Formula  Symmetry  System  Functional  Remark  Result  measured
monoclinic PtAu<sub>2</sub>  C2/m, #12  +2.4% uniaxial strain parallel to [100]  DFT (r2SCAN)  -  lattice parameter a 9.291 angstrom; cell length b 3.958 angstrom; cell length c 5.802 angstrom; density 19.47 g cm⁻³; average nearest-neighbor distance 2.824 angstrom; shortest Au–X distance (X in the first shell) 2.831 angstrom  -
orthorhombic Al<sub>2</sub>Ga<sub>2</sub>PAs<sub>3</sub>  Pmm2, #25  -  PET-OMAD-S (machine-learned potential)  -  ΔE<sub>f</sub> -0.39 eV per atom  -
hexagonal MgZr<sub>4</sub>InC<sub>2</sub>  P-6m2, #187  -  PET-MAD-S 1.6 (machine-learned potential)  doubtful: the cell is unstable against strain in DFT  stiffness matrix element C44 37.26 GPa; Poisson's ratio (Hill) 0.243; polycrystalline longitudinal sound velocity 5.250 km/s; speed of sound (shear waves, polycrystal) 3.058 km/s; Debye characteristic temperature from elastic data 379.7 K  -
tetragonal SrRhGa  P4/nmm, #129  biaxial ε<sub>∥</sub> = -1.5%, (001) plane  r2SCAN+SOC  -  DOS within ~0.2 eV of E<sub>F</sub> 0.285 states/eV per atom; E<sub>strained</sub> − E<sub>unstrained</sub> 4.451 meV per atom; avg. in-plane stress (+ = tension) -1.867 GPa  -
rhombohedral ordered Ti<sub>0.5</sub>Zr<sub>0.5</sub>C  R-3m, #166  -  hybrid DFT (HSE06)  -  lowest optical phonon frequency at Γ (imaginary shown as negative) 218.1 1/cm  -
monoclinic Sc<sub>4</sub>HfTiIr<sub>6</sub>  C2/m, #12  -  DFT (r2SCAN)  -  shortest Sc–X distance (X in the first shell) 2.759 angstrom; first-shell Sc bond distance (max.) 3.406 angstrom  -
monoclinic IrIn<sub>2</sub>  C2/m, #12  -  r2SCAN+SOC  doubtful: it includes the strain energy of another functional's geometry  ΔE<sub>f</sub> -0.20 eV per atom  -
tetragonal ordered Ga<sub>0.5</sub>Al<sub>0.5</sub>N  P4/mmm, #123  uniaxial ε_[100] = +3%, ε<sub>⊥</sub> = 0  SCAN0  -  calculated energy gap 3.31 eV  -
monoclinic Rb<sub>2</sub>LiTlI<sub>4</sub>  P2/m, #10  -  DFT (LDA)  -  cell volume per atom 38.2 Å^3/atom  -
Nb5Pd  Cmmm  -  r2SCAN+D3(BJ)  -  ΔE<sub>f</sub> -0.11 eV per atom  -
PbSe  P4/nmm  -  HISS  -  calculated minimum direct band gap 1.188 eV  PbSe (rocksalt, Fm-3m): smallest direct gap 0.29 eV (300 K)
Ca4Sn2SeO7  Pm  -  hybrid DFT (HSE06)  doubtful  hole effective mass m<sub>h</sub>* harmonically averaged over directions 0.451 m_e  -
CrFe4Pd  F-43m  -  DFT (PBEsol)  doubtful; without LO-TO splitting  maximum zone-center phonon frequency (no LO-TO splitting) 374 1/cm  -
Cu2Sb-type MnAlGe  P4/nmm  +2% biaxial strain in the (110) plane, other dimensions held  DFT (PBEsol)  -  lowest optical phonon frequency at Γ (imaginary shown as negative) 118.6 1/cm  -
tetragonal TiIrRuAl<sub>6</sub>  P4mm, #99  -  hybrid DFT (HSE06)  doubtful: it includes the strain energy of another functional's geometry  ΔE<sub>f</sub> -0.54 eV per atom  -
RhPdAg4  Pmmm  -  DFT (PBEsol)  -  bulk modulus 152 GPa  -
pyrite-type OsO<sub>2</sub>  -  -  hybrid DFT (HSE06)  -  calculated energy gap 0.00 eV  -
rhombohedral Mg<sub>3</sub>ZnGe<sub>2</sub>O<sub>8</sub>  R-3m, #166  -  PET-OMAD-S (machine-learned potential)  -  bulk modulus 171 GPa  -
tetragonal Ba<sub>2</sub>Li  I4/mcm, #140  -  DFT (LDA)  -  ΔE<sub>f</sub> 0.04 eV per atom  -
10H-SiC  P3m1, #156  -1% uniaxial strain parallel to [0001]  DFT (PBEsol)  -  E<sub>strained</sub> − E<sub>unstrained</sub> 1.743 meV per atom; uniaxial tensile stress (negative in compression) -5.423 GPa  -
HfPt2Se4Te2  P-3m1  -  DFT (r2SCAN)  -  calculated energy gap 0.00 eV  -
rhombohedral Na<sub>2</sub>SrPbBr<sub>6</sub>  R3, #146  -  WC  -  calculated minimum direct band gap 3.920 eV  -
tetragonal RhCu<sub>2</sub>Al  P4/mmm, #123  -  DFT (LDA)  -  cell volume per atom 12.1 Å^3/atom  -
tetragonal Rb<sub>2</sub>ZnSnTe<sub>4</sub>  I-42m, #121  -  DFT (LDA)  -  cell volume per atom 32.7 Å^3/atom  -
trigonal Zr<sub>3</sub>SeTe<sub>5</sub>  P3m1, #156  -  r2SCAN+rVV10  -  DOS within ~0.2 eV of E<sub>F</sub> 0.208 states/eV per atom  -
MgCd3Se4  Pmm2  -  MN15-L  -  calculated energy gap 1.63 eV  -
triclinic Ag<sub>2</sub>GaBSSe<sub>3</sub>  P1, #1  biaxial ε<sub>∥</sub> = -1%, (001) plane  TASK  -  calculated energy gap 2.21 eV  -
cubic ScCuIn  F-43m, #216  -  SevenNet-l3i5 (machine-learned potential)  -  ΔE<sub>f</sub> -0.29 eV per atom  -
orthorhombic TaCrMn  Imma, #74  -  DFT (r2SCAN)  -  density 11.69 g cm⁻³; average nearest-neighbor distance 2.550 angstrom; lattice parameter a 4.780 angstrom; cell length b 4.966 angstrom; cell length c 6.892 angstrom; ⟨d⟩ from the Cr site to its 6 NNs 2.421 angstrom  -
monoclinic Li<sub>2</sub>Zn<sub>2</sub>AsP  Cm, #8  -  hybrid DFT (HSE06)  -  calculated energy gap 1.69 eV  -
rhombohedral Cd<sub>3</sub>Hg<sub>2</sub>S<sub>4</sub>Se  R3m, #160  -  MACE-MPA-0 (machine-learned potential)  -  ΔE<sub>f</sub> -0.44 eV per atom  -
cubic Zn<sub>2</sub>Y  Fd-3m, #227  -  hybrid DFT (HSE06)  -  calculated energy gap 0.00 eV  -